First-principles data

r2SCAN+rVV10 predicts that K(110) in contact with bixbyite-structured Sc2O3(110) (remark: this method failed a lab check: a work of adhesion's change between two substrates) has a work of separation W_sep of 0.50 J m⁻², an adhesion energy Wad (capped at twice the metal's surface energy) of 0.26 J m⁻² and an equilibrium contact angle of 0 °.
r2SCAN+rVV10 gives a Hf3Ge2(100)/Cu2CdSiSe4(010) junction (remark: this method failed a lab check: work of separation) a work of separation W_sep of 2.05 J m⁻².
r²SCAN gives InTa on amorphous Al2O3 (remark: a learned potential made the glass; this method failed a lab check: effective work function on HfO₂) a gate electrode EWF of 4.171 eV.
r2SCAN with HSE06 band edges predicts that a Nb3Cu/amorphous HfO2 stack (remark: a learned potential made the glass; doubtful) has a p-type barrier height of 4.108 eV.
r2SCAN with HSE06 band edges predicts that crystalline Nb3AlN4 on amorphous HfO2 with 4.5 O/nm² between them (remark: a learned potential made the glass; doubtful) has a p-type barrier height of 3.353 eV.
HSE06 + spin-orbit coupling gives the In0.25Al0.75As0.1875P0.8125/Al0.8125Ga0.1875As0.9375P0.0625 heterojunction on a (110) GaAs substrate a CBO (Al0.8125Ga0.1875As0.9375P0.0625 relative to In0.25Al0.75As0.1875P0.8125) of 0.158 eV, a VBO (In0.25Al0.75As0.1875P0.8125 relative to Al0.8125Ga0.1875As0.9375P0.0625) of -0.287 eV, a calculated band gap Eg of In0.25Al0.75As0.1875P0.8125 of 2.114 eV and a calculated band gap Eg of Al0.8125Ga0.1875As0.9375P0.0625 of 1.985 eV.
r2SCAN+rVV10 with HSE06 band edges predicts that a Mg3NF3(100)/FeAs2(101) heterostructure has a VBO (Mg3NF3 relative to FeAs2) of -2.03 eV and a CBO (Mg3NF3 relative to FeAs2) of 2.13 eV.
r²SCAN predicts that Br-doped Au has a slope of SFE versus solute concentration of -4.973 mJ/m² per at.%, a γSF of the pure metal of 32.428 mJ/m² and a ΔV per solute atom of 8.765 Å³.
r2SCAN+rVV10 gives Au(111) on Nb2C(0001) (anti-CdI2 structure) a work of separation W_sep of 4.11 J m⁻², an adhesion energy Wad (capped at twice the metal's surface energy) of 2.45 J m⁻², an equilibrium contact angle of 0 ° and an interfacial separation of 2.27 Å.
r²SCAN gives a Ti2AlN/InAlP2(001) stack an interfacial energy of 0.01 J m⁻².
r2SCAN with HSE06 band edges predicts that a RhSn/AlP(110) stack (remark: this method failed its lab check) has an n-type barrier height of 0.79 eV and a p-type barrier height of 1.47 eV.
r²SCAN predicts that substitutional Pd on the Ni site at the NiSi(001)/Si(001) interface (impurity sheet density 0.56×10¹⁴ cm⁻²) (remark: an idealized interface; this method failed its lab check) has a change in electron barrier height upon doping of -0.01 eV.
r2SCAN+rVV10 with HSE06 band edges gives CuPd(110) in contact with fluorite-structured CaF2(110) an n-type barrier height of 4.82 eV.
r2SCAN with HSE06 band edges predicts that a Pd2B/Ge(100) stack (remark: this method failed its lab check) has an n-type barrier height of 0.56 eV and a p-type barrier height of 0.10 eV.
r2SCAN+rVV10 gives a RuO2(100)/Sc2O2S(0001) junction (remark: this method failed a lab check: work of separation) a work of separation W_sep of 1.45 J m⁻².
r2SCAN+rVV10 with HSE06 band edges predicts that Mg2Ge(110) with a monoclinic MoO2(100) overlayer (remark: this method failed a lab check: a barrier's change between two metals on one substrate) has an n-type barrier height of 0.39 eV and a p-type barrier height of 0.03 eV.